Simulation summary

Task: estimate the rev-vdW-DF2 result for rhombohedral GePbCSn (space group R3m).
Answer: calculated density 7.032 g/cm3, ⟨d_NN⟩ 2.358 Å, lattice parameter a 4.057 Å, unit-cell parameter c 20.41 Å and average nearest-neighbor distance at the 3-coordinate Pb site 2.444 Å